DFT results

perovskite CdVO3 (Pnma), neutral O vacancy, O-rich
functional: r2SCAN
E_form: 3.5 eV

Sc4In3Al (Im-3m), neutral In vacancy, In-rich
functional: r2SCAN
E_form: 1.2 eV

MgGeTeO6 (P-31c), neutral O vacancy, O-rich
functional: HSE06
E_form: 3.0 eV

Zr4AlN2 (#194), neutral V_{N} center, N-rich chemical potentials
functional: r2SCAN
E_form: 4.4 eV

Ge5Te6 (#166), neutral V_{Ge} center, Ge-rich chemical potentials
functional: r2SCAN
E_form: 0.5 eV

Ga2Te5 (I4/m), neutral Te vacancy, Te-rich
functional: r2SCAN+rVV10
E_form: 1.7 eV

Cs2Bi4Se7 (#11), neutral V_{Se} center, Se-rich chemical potentials
functional: r2SCAN
E_form: 1.9 eV

Li3MgMnN3 (#148), neutral V_{N} center, N-rich chemical potentials
functional: r2SCAN
E_form: 2.9 eV

La4Pt3Te (#194), neutral V_{Pt} center, Pt-rich chemical potentials
functional: r2SCAN
E_form: 2.4 eV

NaBa3Ir2O9 (P63/mmc), neutral O vacancy, O-rich
functional: r2SCAN
E_form: 2.6 eV

orthorhombic ZnGeN2, neutral V_{N} center, N-rich chemical potentials
functional: r2SCANh
E_form: 3.4 eV

chalcopyrite MgSnAs2, neutral V_{Mg} center, Mg-rich chemical potentials
functional: r2SCAN
E_form: 3.8 eV

SrAl2O4 (#4), neutral V_{O} center, O-rich chemical potentials
functional: r2SCAN
E_form: 6.5 eV

Cu2GaAlTe4 (I-4), neutral Al vacancy, Al-rich
functional: r2SCAN+rVV10
E_form: 2.2 eV

AgAlSnTe4 (#82), neutral V_{Te} center, Te-rich chemical potentials
functional: r2SCAN+rVV10
E_form: 1.8 eV

Ag2CuSbTe4 (#121), neutral V_{Te} center, Te-rich chemical potentials
functional: r2SCAN+rVV10
E_form: 0.4 eV